{"compound": "hexagonal La₂O₃", "system": "Al_La–v_O complex, charge -2, spin 1, on the O site with 4 La at a mean 2.39 Å, about C1 symmetry, nucleus: La with 7 O at 2.32 to 2.78 Å, 3.84 Å from the atom with the most spin", "method": "DD-PBE0 on HSE06 geometries", "remark": "the ground state is unsure; probably depends on the cell's size", "spin density integrated over the atom's Voronoi cell [electrons]": 0.010}
{"compound": "C-type O₃Y₂", "system": "Ge_Y–N_O complex, charge -1, spin 1/2, on the Y site with 6 O at a mean 2.28 Å, about C1 symmetry, nucleus: Y with 5 O at 2.24 to 2.35 Å and 1 N at 2.30 Å, 3.64 Å from the atom with the most spin", "method": "PBEsol on HSE06 geometries", "remark": "this charge is never the stable one", "spin density integrated over the atom's Voronoi cell [electrons]": 0.020}
{"compound": "cubic InP", "space_group": "F4̄3m, No. 216", "system": "Ge_P defect, charge 0, spin 1/2, about C1 symmetry, nucleus: In with 3 P at 2.56 to 2.57 Å and 1 Ge at 2.57 Å, 2.57 Å from the atom with the most spin", "method": "DD-PBE0 on HSE06 geometries", "remark": "sensitive to the k-mesh", "spin density integrated over the atom's Voronoi cell [electrons]": 0.000}
{"compound": "monoclinic HfO₂", "system": "substitutional vanadium impurity at the hafnium site, charge 0, spin 1/2, about C1 symmetry, nucleus: Hf with 7 O at 2.03 to 2.26 Å, 3.19 Å from the atom with the most spin", "method": "r2SCAN on HSE06 geometries", "spin density integrated over the atom's Voronoi cell [electrons]": 0.001}